a parallel bilayer of WS2 sliding from AbA BcB to AbA CaC stacking (at +4% biaxial strain, sites lettered from the bottom, anions in capitals) was studied in DFT (LDA) (remark: not checked against measurements), where its monolayer 2D elastic constant C11 equals 118.3 N/m and its monolayer 2D elastic constant C12 equals 25.5 N/m.
Within PBE0-D3(BJ)//ωB97X-D3(BJ), e + Co(NH2)2 → NH2 + Co(NH2)+ + 2e (dissociative ionization, gas phase) (remark: not checked against measurements) is found to have a thermodynamic threshold energy at 0 K of 10.72 eV.
Within BEEF-vdW on rescaled rev-vdW-DF2 geometries, the Sc-terminated ScSi(010) slab with As substituted at one Sc site 4.8 Å below the surface (axes c < a < b) (remark: the same calculation in rev-vdW-DF2 missed its lab check on pure metals) is found to have an E_form(As_Sc) with respect to AsH3(g) − 3/2 H2(g) and solid Sc of 2.26 eV.
gaseous AlCl3(SMe2) (name: trichloro(dimethyl sulfide)aluminium) was studied in binary-encounter-Bethe (BEB) theory on Hartree-Fock orbitals with an ωB97M-V threshold (remark: not checked against measurements), where its total electron ionization cross section at 100 eV equals 19.5 Å², its total electron ionization cross section at 200 eV equals 15.1 Å², its total electron ionization cross section at 500 eV equals 8.63 Å² and its total electron ionization cross section at 1000 eV equals 5.17 Å².
the gas-phase dissociative ionization e⁻ + Mo(NtBu)(NH2)2 → Mo(NtBu)(NH2) + NH2⁺ + 2 e⁻ was studied in B2GP-PLYP-D3(BJ)//ωB97X-D3(BJ) (remark: not checked against measurements; a ground state's spin is unsure), where its thermodynamic threshold energy at 0 K equals 14.72 eV.
the gas-phase dissociation GeCl2(PMe3) → GeCl2 + PMe3 was studied in r2SCAN-D4//ωB97X-D3(BJ) (remark: not checked against measurements), where its bond dissociation energy at 0 K equals 1.22 eV.
An O atom (bonded to 1 In, 1 Ga and 1 Zn; 3.89 Å from the defect) at interstitial H (charge +1; as a hydroxyl; nearest metals Ga at 2.4 Å, In at 2.5 Å, Ga at 2.5 Å, Zn at 2.6 Å and Ga at 2.9 Å) in amorphous oxide with a metal composition of In:Ga:Zn = 2:2:1 was studied in LAK on r2SCAN geometries (remark: such values missed their lab check; a learned potential made the glass), where its ¹⁷O quadrupole coupling C_Q (eQV_zz/h) equals 3.49 MHz.
the gas-phase dissociative ionization e⁻ + MoMe(CO)2 → Mo(CO)2 + CH3⁺ + 2 e⁻ was studied in B2GP-PLYP-D3(BJ)//ωB97X-D3(BJ) (remark: not checked against measurements; a ground state's spin is unsure), where its thermodynamic threshold energy at 0 K equals 12.34 eV.
Within hybrid DFT (HSE06), YPdZn (Pnma) (geometry optimized at the r²SCAN level, axis convention b < a < c) is found to have a ballistic conductance per unit area across the (001) plane of 0.279 ×10¹⁵ S/m², a ballistic conductance per unit area across the (100) plane of 0.436 ×10¹⁵ S/m², a ballistic conductance per unit area across the (010) plane of 0.592 ×10¹⁵ S/m², a ballistic conductance per unit area across the (110) plane of 0.600 ×10¹⁵ S/m², a ballistic conductance per unit area across the (101) plane of 0.379 ×10¹⁵ S/m² and a ballistic conductance per unit area across the (011) plane of 0.541 ×10¹⁵ S/m².
A defect pair of a Sn substitutional on Ga and a vacant O site (Sn_Ga–Va_O) in monoclinic gallia (charge +1, on the O site with 3 Ga at 1.84 to 1.94 Å and the Ga site with 4 O at 1.84 to 1.87 Å, atom: O with 2 Ga at 1.84 to 1.94 Å and 1 Sn at 2.05 Å, 2.0 Å from the defect) was studied in r2SCAN ΔSCF (remark: such values missed their lab check), where its oxygen 1s core-electron binding energy minus its value at the same site in the defect-free lattice equals -0.06 eV, its O 1s XPS chemical shift vs. the mean of all oxygen sites in the defect-free crystal equals 0.06 eV, its initial-state O 1s binding-energy shift with respect to the corresponding site in the pristine crystal equals 0.20 eV and its final-state contribution to the O 1s core-level shift relative to the same site in the perfect crystal equals -0.26 eV.
gaseous GaH(NH2)2 (name: diamidohydridogallium) was studied in r2SCAN-D4//ωB97X-D3(BJ) (remark: this method's mean absolute error is over its lab check's limit), where its ionization energy without geometry relaxation equals 8.63 eV.
Within rev-vdW-DF2, the reaction BF* + H* → HF* + B* on Mo(111) (remark: this method missed its lab check; only an estimate, as no saddle converged) is found to have an energy barrier measured from the isolated adsorbed reactants of 1.57 eV.
Within DFT (LDA), wurtzite GaN with Be on 16.7% of the cation sites and Zr on 16.7% of the cation sites (stress-free, one quasi-random Ga32Be8Zr8N48 cell, single domain) (remark: the same calculation in r2SCAN+rVV10 missed its lab check) is found to have a piezoelectric tensor component d33 of 12.4 pm/V, a piezoelectric tensor component d31 of -5.0 pm/V, a piezoelectric tensor component d15 of -3.0 pm/V and a film piezoelectric modulus d33,f under substrate clamping, along c of 7.88 pm/V.
An O atom (bonded to 3 Al at 1.76 to 1.87 Å; 2.7 Å from the defect's centre; 3.7 Å into the amorphous Al2O3 from the electrode's outer plane) at an O vacancy (1.2 Å outside the electrode's outer plane) in a stack of metal-insulator-metal stack (amorphous Al2O3, Mo(110) electrodes, O excess of 6.2 atoms/nm²) was studied in LAK ΔSCF on r2SCAN geometries (remark: atoms' shifts narrowly missed their lab check; one small model of the interface; the stack has a lower, rebuilt form; the shift's zero is unsure by a few tenths of an eV), where its O 1s core-level shift relative to the mean binding energy 3 to 5.5 Å from the metal in defect-free amorphous Al2O3 equals -0.32 eV.
Within LAK on r2SCAN geometries, a Zn atom (neighbours O at 1.93, 2.02 and 2.06 Å; H at 1.82 Å; nearest metal Ga at 3.10 Å; 1.82 Å from the defect) at an O vacancy holding one H (charge +1; as H on metal; the missing O was bonded to 1 In, 1 Ga and 1 Zn; nearest metals Zn at 1.9 Å, In at 2.1 Å, Ga at 2.7 Å, Zn at 3.4 Å and Zn at 3.4 Å) in low-density non-crystalline InGaZnO4 (mass density 5.53 g/cm³) (remark: such values missed their lab check; a learned potential made the glass; includes a lasting rearrangement of the glass) is found to have a zinc-67 quadrupolar coupling C_Q of -20.7 MHz and a quadrupole asymmetry parameter η of 0.43.
An O atom (bonded to 2 Ga and 1 Zn; 2.89 Å from the defect) at interstitial H (charge +1; as a hydroxyl; nearest metals Ga at 2.4 Å, Ga at 2.4 Å, Zn at 2.4 Å, Ga at 2.7 Å and Zn at 2.8 Å) in amorphous In-Ga-Zn oxide (In:Ga:Zn = 1:2:1) was studied in DFT (r2SCAN) (remark: such values missed their lab check; a learned potential made the glass), where its ¹⁷O quadrupole coupling C_Q (eQV_zz/h) equals 4.30 MHz and its quadrupole asymmetry parameter η equals 0.56.
Within DD-PBE0, amorphous ternary In-Al-O oxide, In:Al = 2:1 by atom count (remark: a learned potential made the glass; not checked against measurements; larger cells give narrower gaps) is found to have a computed gap measured between the tail states of 3.70 eV.
Within optB88-vdW//rev-vdW-DF2, cyclo[CCCH2CH2CCHCHCH2]* + O* → cyclo[CCCH2CHCCHCHCH2]* + OH* on Rh(211) (remark: not checked against measurements) is found to have a ΔrE for separately adsorbed species of -0.19 eV.
An O atom (bonded to 1 In, 1 Ga and 1 Zn; 2.62 Å from the defect) at an O vacancy (charge +2; the missing O was bonded to 3 In; nearest metals In at 2.3 Å, In at 2.4 Å, In at 2.7 Å, Ga at 3.0 Å and Zn at 3.1 Å) in amorphous oxide with a metal composition of In:Ga:Zn = 4:2:3 was studied in LAK on r2SCAN geometries (remark: such values missed their lab check; a learned potential made the glass; includes a lasting rearrangement of the glass), where its ¹⁷O quadrupole coupling C_Q (eQV_zz/h) equals 5.36 MHz.
Within r2SCAN+rVV10, the band of the Ge-Si stretch of SiH2 bonded to Ge and Si (mixed with the motion of the slab's own bonds; one mode per cell) at the reacting site after the step Si2H6(g) → Si2H5* + H* (at the two atoms of one dimer (bare Si and bare Ge)) on clean, 2×1-reconstructed (001) face of silicon (2.4 nm² per periodic cell) (remark: the product may have lower forms) is found to have a vibrational frequency in the harmonic approximation of 341 cm⁻¹.
Within TASK, V_O near the a-Al2O3/a-InGaZn4O7 interface (distance from interface 1 into the amorphous Al2O3: 0.7 Å) (remark: one site in one model; one charge is only metastable; includes a wider rearrangement of the stack; a lower structure may be missing; the same calculation in HSE06 missed its lab check) is found to have a (+2/+1) charge transition level above the a-InGaZn4O7 VBM of 3.06 eV and a (+2/0) charge transition level above the a-InGaZn4O7 VBM of 2.41 eV.
A surface Co atom (bonded to 7 Si, and to 2 C of the adsorbate; 0.2 Å below the adsorbate-free surface's top heavy atom) beside intact adsorbed hexafluoroacetylacetone (enol) on clean CoSi2(111) surface with Si–Co–Si trilayer termination (surface coverage 0.91 nm⁻²) was studied in PBEsol ΔSCF on r2SCAN+rVV10 geometries (remark: its lab check passed, but had no case like this), where its XPS chemical shift of Co 2p3/2 from the substrate component equals 0.15 eV.
Within ωB97M-V//ωB97X-D3(BJ), the gas-phase dissociation Hf(NEt2)2 → Hf(NEt2) + NEt2 (remark: not checked against measurements) is found to have a bond dissociation energy at 0 K of 3.73 eV.
Within binary-encounter-Bethe (BEB) theory on Hartree-Fock orbitals with an ωB97M-V threshold, gaseous CuCp(NH3) (name: ammine(cyclopentadienyl)copper) (remark: not checked against measurements; Hartree-Fock's electronic state may differ from DFT's) is found to have a kiz (Maxwellian, Te = 2 eV) of 1.7e-15 m³/s, a kiz (Maxwellian, Te = 3 eV) of 7.6e-15 m³/s, a kiz (Maxwellian, Te = 5 eV) of 3.3e-14 m³/s and a kiz (Maxwellian, Te = 10 eV) of 1.3e-13 m³/s.
Within r2SCAN-D4//ωB97X-D3(BJ), the gas-phase dissociation Rh(chd) → Rh + chd (chd: 1,3-cyclohexadiene) (remark: not checked against measurements; a ground state's spin is unsure; an atom's spin-orbit lowering may be too small) is found to have a bond dissociation energy at 0 K of 2.19 eV.
Within PBEsol on HSE06 geometries, a Fe substitutional on Zr (Fe_Zr) in monoclinic zirconium oxide (P21/c) (charge +1, spin 5/2, about C1 symmetry, nucleus: Fe with 6 O at 1.80 to 2.22 Å, part of the defect and with the most spin) (remark: not a gapped ground state in this method) is found to have a spin density integrated over the atom's Voronoi cell of 3.232 electrons.
SiMe2(NMe2)2 adsorbed on bare Si0.5Ge0.5(100), with buckled dimers (p(2×2)) (coverage 0.82 per nm², reacted: split into SiC4H12N (on Ge and Si) and C2H6N (on Si), 1 Si-N bond opened) was studied in HSE06-D3//r2SCAN+rVV10 (remark: the same calculation in r2SCAN+rVV10 missed its lab check; one random arrangement of the alloy; other products may be lower), where its adsorption energy with surface reaction, referenced to the gas-phase molecule (exothermic negative) equals -2.88 eV.
the reaction Ru(chd)(CO)3* → Ru(cyclo[CH2CHCHCHCHCH])(CO)3* + H* on Ru(0001) precovered with 7.5 CO per nm² (1.59 nm² cell, chd: 1,3-cyclohexadiene) was studied in harmonic transition-state theory on RPBE//rev-vdW-DF2 (remark: the barrier may be too high, as the path starts above the reactants' lowest state; the reactant is unbound in this method, so this means little), where its log10(k1/s⁻¹), forward step, T = 200 °C equals -6.4, its log10(k1/s⁻¹), forward step, T = 300 °C equals -2.8 and its log10(k1/s⁻¹), forward step, T = 400 °C equals -0.3.
Within ωB97M-V/C-PCM//B3LYP-D4, NH4⁺-assisted cleavage by F⁻ of the Si–O bond in a Si(OH)2F-OSiH3 cluster representing SiO2 in water (microsolvated by 3 additional H2O, c(preassociated etchant) = 1 mol/L, associative path) (remark: this method missed its lab check) is found to have a relative Gibbs energy of the pre-reactive complex (25 °C, separated reactants as zero) of 5.8 kJ/mol, a free energy of the Si–F bond-forming transition state TS1 relative to the isolated reactants at 25 °C of 27.0 kJ/mol, a free energy ΔG of the reaction intermediate referenced to infinitely separated reactants (adduct, 25 °C) of -0.8 kJ/mol, a Gibbs energy of the Si–O cleavage transition state (TS2) at 25 °C measured from the reactants at infinite separation of 56.7 kJ/mol and a free energy of the product complex with respect to the isolated reactants at 25 °C of 20.2 kJ/mol.
the gas-phase dissociative electron attachment e⁻ + BHEt2 → BHEt⁻ + C2H5 was studied in CCSD(T)//ωB97X-D3(BJ) (remark: not checked against measurements; a ground state's spin is unsure), where its thermodynamic threshold energy at 0 K equals 4.05 eV.
The band of the rock of CH3 bonded to Ga (3 modes per cell) at the reacting site after the step O-H* + GaMe3 → O-GaMe2* + CH4 on α-cristobalite SiO2(101) with 4.9 single silanols per nm² (1.6 nm² cell) was studied in DFT-PBEsol (remark: not checked against measurements; the product may have lower forms; rough, from few k-points), where its infrared intensity per cell, sum of the two in-plane polarizations equals 240 km/mol.
An O atom (bonded to 1 Ga and 3 Zn; 2.64 Å from the defect) at an O vacancy holding one H (charge +1; as H on metal; the missing O was bonded to 2 Ga and 2 Zn; nearest metals Ga at 1.9 Å, Zn at 2.1 Å, Zn at 2.5 Å, Ga at 3.0 Å and Zn at 3.1 Å) in amorphous oxide with a metal composition of In:Ga:Zn = 1:3:6 was studied in LAK on r2SCAN geometries (remark: such values missed their lab check; a learned potential made the glass; the sign means little, as η is near 1), where its ¹⁷O quadrupole coupling C_Q (eQV_zz/h) equals -2.78 MHz.